First-principles data

With r2SCAN, we obtain for MgZn3SnSiO8 (R3m) a density ρ of 5.558 g/cm³, an average nearest-neighbor distance ⟨d$_{NN}$⟩ of 1.873 Å, a lattice constant a of 5.923 Å, a unit-cell edge length c of 14.61 Å, an average nearest-neighbor distance around Mg (CN = 6) of 2.091 Å and an average nearest-neighbor distance around Zn (CN = 6) of 2.111 Å.

Calculations on orthorhombic Mg$_2$Zn$_2$SnSiO$_8$ (Imm2) with PBEsol yield a density ρ of 5.104 g/cm³, an average nearest-neighbor distance ⟨d$_{NN}$⟩ of 1.876 Å, a lattice constant a of 5.897 Å, a unit cell dimension b of 5.970 Å, a unit-cell edge length c of 8.395 Å and an average nearest-neighbor distance around Sn (CN = 4) of 1.946 Å.

With rev-vdW-DF2, we obtain for MoPt3SSe4Te3 (Pm) a density ρ of 8.768 g/cm³, an average nearest-neighbor distance ⟨d$_{NN}$⟩ of 2.555 Å, a lattice constant a of 6.343 Å, a unit cell dimension b of 3.493 Å, a unit-cell edge length c of 12.07 Å and a lattice angle β of the conventional cell of 91.09 °.

Calculations on monoclinic Hf$_2$TiSnO$_8$ (P2) with PBE yield a density ρ of 6.594 g/cm³, an average nearest-neighbor distance ⟨d$_{NN}$⟩ of 2.020 Å, a lattice constant a of 5.589 Å, a unit cell dimension b of 5.594 Å, a unit-cell edge length c of 5.941 Å and a lattice angle β of the conventional cell of 117.9 °.

With PBE, we obtain for Cr2Mo2FeCoB4 (P2/m) a density ρ of 7.825 g/cm³, an average nearest-neighbor distance ⟨d$_{NN}$⟩ of 2.077 Å, a lattice constant a of 5.550 Å, a unit cell dimension b of 3.115 Å, a unit-cell edge length c of 5.572 Å and a lattice angle β of the conventional cell of 90.93 °.

Calculations on trigonal Cs$_3$RbIrCuC$_4$ (P3m1) with PBEsol yield a density ρ of 4.785 g/cm³, an average nearest-neighbor distance ⟨d$_{NN}$⟩ of 2.199 Å, a lattice constant a of 5.586 Å, a unit-cell edge length c of 10.12 Å, an average nearest-neighbor distance around Rb (CN = 12) of 3.605 Å and an average nearest-neighbor distance around Cs (CN = 12) of 3.580 Å.

Calculations on Ca6N2SbAs (Fm-3m) with PBE yield a density ρ of 3.441 g/cm³, an average nearest-neighbor distance ⟨d$_{NN}$⟩ of 2.612 Å, a lattice constant a of 9.647 Å, an average nearest-neighbor distance around Sb (CN = 12) of 3.411 Å and an average nearest-neighbor distance around As (CN = 12) of 3.411 Å.

Calculations on monoclinic Zn$_4$SnGe$_3$O$_{12}$ (Cm) with PBE yield a density ρ of 4.400 g/cm³, an average nearest-neighbor distance ⟨d$_{NN}$⟩ of 1.839 Å, a lattice constant a of 14.28 Å, a unit cell dimension b of 5.833 Å, a unit-cell edge length c of 10.05 Å and a lattice angle β of the conventional cell of 134.6 °.

With r2SCAN+rVV10, we obtain for orthorhombic MgSn$_4$GeO$_6$ (Pmm2) a density ρ of 5.586 g/cm³, an average nearest-neighbor distance ⟨d$_{NN}$⟩ of 2.077 Å, a lattice constant a of 3.795 Å, a unit cell dimension b of 11.11 Å, a unit-cell edge length c of 4.708 Å and an average nearest-neighbor distance around Sn (CN = 4) of 2.202 Å.

Calculations on Cs2NbSbW2O12 (C2/m) with PBEsol yield a density ρ of 6.216 g/cm³, an average nearest-neighbor distance ⟨d$_{NN}$⟩ of 2.055 Å, a lattice constant a of 12.65 Å, a unit cell dimension b of 7.309 Å, a unit-cell edge length c of 7.322 Å and a lattice angle β of the conventional cell of 124.8 °.

With PBEsol, we obtain for trigonal Mg$_3$Zn$_3$Te$_5$Se (P31m) a density ρ of 4.630 g/cm³, an average nearest-neighbor distance ⟨d$_{NN}$⟩ of 2.612 Å, a lattice constant a of 7.520 Å, a unit-cell edge length c of 7.222 Å, an average nearest-neighbor distance around Te (CN = 4) of 2.710 Å and an average nearest-neighbor distance around Se (CN = 4) of 2.528 Å.

With r2SCAN, we obtain for hexagonal perovskite rubidium nickel chloride a density ρ of 3.339 g/cm³, an average nearest-neighbor distance ⟨d$_{NN}$⟩ of 2.622 Å, a lattice constant a of 6.985 Å, a unit-cell edge length c of 5.898 Å and an average nearest-neighbor distance around Rb (CN = 12) of 3.567 Å. Measurements on RbNiCl3 (P63/mmc) find a = 6.95, c = 5.9 Å (298 K).

Calculations on monoclinic Bi$_2$Sb$_2$SSe$_5$ (C2/m) with PBE+D3(BJ) yield a density ρ of 6.760 g/cm³, an average nearest-neighbor distance ⟨d$_{NN}$⟩ of 2.831 Å, a lattice constant a of 18.85 Å, a unit cell dimension b of 4.058 Å, a unit-cell edge length c of 7.041 Å and a lattice angle β of the conventional cell of 96.96 °.

With r2SCAN, we obtain for trigonal Ta$_2$NbCr$_3$N$_6$ (P31m) a density ρ of 8.059 g/cm³, an average nearest-neighbor distance ⟨d$_{NN}$⟩ of 1.937 Å, a lattice constant a of 5.455 Å, a unit-cell edge length c of 5.555 Å, an average nearest-neighbor distance around Nb (CN = 4) of 2.113 Å and an average nearest-neighbor distance around Ta (CN = 4) of 2.067 Å.

Calculations on monoclinic Cd$_3$ZnSe$_3$S (Pm) with PBE yield a density ρ of 5.143 g/cm³, an average nearest-neighbor distance ⟨d$_{NN}$⟩ of 2.531 Å, a lattice constant a of 6.017 Å, a unit cell dimension b of 4.241 Å, a unit-cell edge length c of 8.498 Å and a lattice angle β of the conventional cell of 90.12 °.

With PBE, we obtain for monoclinic Zr$_2$SnGeSi$_2$N$_8$ (Pm) a density ρ of 4.615 g/cm³, an average nearest-neighbor distance ⟨d$_{NN}$⟩ of 1.854 Å, a lattice constant a of 8.022 Å, a unit cell dimension b of 3.213 Å, a unit-cell edge length c of 8.314 Å and a lattice angle β of the conventional cell of 114.5 °.